PBEsol gives a (001) film of MoCo₂ (~8 Å thick ({0001} of the parent hexagonal lattice), outermost Co replaced by Al) a DOS within ~0.2 eV of EF of 1.012 states/eV per atom, a spin polarization around the Fermi energy of -13.10 % and a highest spin moment of any atom of 0.667 μB. r2SCAN+D3(BJ) predicts that the (112̄0) face of MgBeZnTe₃ [P3m1] (8.5-Å-thick slab) has an electron affinity of 3.03 eV. HSEsol gives Ir substituting for In in rock-salt InP [Fm-3m] (25% Ir) a DOS within ~0.4 eV of EF of 0.267 states/eV per atom. r2SCAN predicts that BeZnTe₂ [Pmc2₁] has a mh* (harmonic average over directions) of 0.355 m₀. r2SCAN predicts that the (010) face of Mn₂TiS₄ [C2/m] (8.2-Å-thick slab) (remark: doubtful) has an E_vac − EF of 5.33 eV. HSE06 predicts that the (100) face of SrPdSb [I4₁md] (11.2-Å-thick slab) has an E_vac − EF of 3.48 eV. PBEsol predicts that PbGaF5 [C2/c] has a cell volume per atom of 16.1 Å3/atom. PBEsol predicts that the (112̄0) face of NiAgCu₅ [R3m] (3.9-Å-thick slab) (remark: doubtful) has a DOS within ~0.2 eV of EF of 0.507 states/eV per atom and a spin polarization around the Fermi energy of -35.25 %. r2SCAN predicts that Pb incorporated on the In sublattice (Pb_In) in NbIn [I4/mmm] (sublattice concentration 1/12) has an a-axis length of 9.995 Å, a unit-cell parameter c of 3.434 Å, a doped-site bond distance d_avg, averaged over the 12 nearest neighbours of 3.224 Å and a ΔV_atom/V_atom of 0.652 %. HISS gives a sheet of Mg₂Al₂S₂Se₃ an electron affinity of 2.77 eV. HSEsol+SOC predicts that the (110) face of Mg₈Bi [I4/mmm] (13.7-Å-thick slab) has a theoretical electronic band gap of 0.00 eV. HSE06 predicts that In₄SiGeS₁₀ [P1] has an avg. distance from Si to its 4 NNs of 2.140 Å. r2SCAN gives Ba₄Ni₄SiGe₇ [Cm] a DOS within ~0.4 eV of EF of 0.572 states/eV per atom, a Voigt–Reuss–Hill shear modulus of 35.14 GPa, a Hill Young's modulus EH of 90.18 GPa, a maximum phonon frequency at Γ (simulation cell) of 283.5 cm⁻¹, a ν_VRH of 0.283 and a longitudinal sound speed in the polycrystalline material of 4.280 km s⁻¹. LDA predicts that Mn2AgAuCu2Al2 [P-4m2] (remark: doubtful: it includes the strain energy of another functional's geometry) has an excess enthalpy over a mechanical mixture of F4̄3m MnAuCuAl and F4̄3m MnAgCuAl of 1.375 meV/atom. r2SCAN gives Pb incorporated on the Al sublattice (Pb_Al) (site 1 of 3) in Mg₅Al₉ [R3̄m] (sublattice concentration 1/36) an a-axis length of 5.341 Å, a unit-cell parameter c of 32.80 Å, a doped-site bond distance d_avg, averaged over the 6 nearest neighbours of 3.042 Å and a ΔV_atom/V_atom of 1.414 %. TM gives the (112̄0) face of ordered Mg₀.₅Hg₀.₅Te [P3m1] (6.9-Å-thick slab) a valence band maximum below the vacuum level of 5.42 eV. MS-PBEl predicts that a neutral Sc-site vacancy (V_Sc) (4-fold site) in Sc₂InN [Cmcm] (32 atoms per supercell) has a DOS within ~0.4 eV of EF of 0.495 states/eV per atom. HSE06 predicts that RhPt₂In₄ [C2/m] has a theoretical electronic band gap of 0.00 eV. HSE06 gives the (010) face of ordered CaS₀.₈Se₀.₂ [C2/m] (8.0-Å-thick slab) a valence band maximum below the vacuum level of 5.08 eV. HISS gives Ti incorporated on the vanadium sublattice (Ti_V) (9-fold site) in MgV₄O₁₀ [Amm2] (sublattice concentration 1/12) a total magnetic moment per cell of 5 μB and a highest spin moment of any atom of 0.771 μB. HSE06 gives a neutral Sb-site vacancy (V_Sb) in AuInSb [F4̄3m] (supercell size: 48 atoms, reference: pure elements) (remark: doubtful: it includes the strain energy of another functional's geometry) a defect formation enthalpy ΔHf of -0.42 eV. HSE06 gives vanadium incorporated on the Mo sublattice in Rb₂MoO₂S₂ [C2/c] (sublattice concentration 1/4) a theoretical largest energy gap near the Fermi level of 1.700 eV, a theoretical gap between the highest occupied and lowest unoccupied levels of 1.552 eV, a total magnetic moment per cell of 1 μB and a highest spin moment of any atom of 0.348 μB. HSE06 gives the (101) surface of Fe4Al3 [I4/mmm] (8.7 Å film) (remark: doubtful: it includes the strain energy of another functional's geometry) a surface energy per unit area of 1.84 J/m². r2SCAN gives Mo incorporated on the W sublattice (Mo_W) (next to 4 Ge and 6 Si) in ordered WGe₀.₈Si₁.₂ [I4mm] (10% Mo-doped) an a-axis length of 3.256 Å, a unit-cell parameter c of 39.78 Å, a doped-site bond distance d_avg, averaged over the 10 nearest neighbours of 2.649 Å and a ΔV_atom/V_atom of -0.026 %.